First-principles data

HSE06 on r²SCAN geometries predicts that an O atom (bonded to 2 Ga and 1 Zn; 3.04 Å from the defect) at an O vacancy holding one H (charge -1; as H on metal; the missing O was bonded to 1 In, 1 Ga and 1 Zn; nearest metals Zn at 1.5 Å, Ga at 1.9 Å, In at 2.2 Å, Zn at 2.7 Å and In at 3.1 Å) in amorphous InGaZnO<sub>4</sub> with a low mass density of 5.24 g cm⁻³ (remark: such values missed their lab check; a learned potential made the glass; metals trap two of the electrons, and in HSE06 such forms are almost never as stable as charge +1) has a ¹⁷O quadrupolar coupling constant C_Q of 5.32 MHz.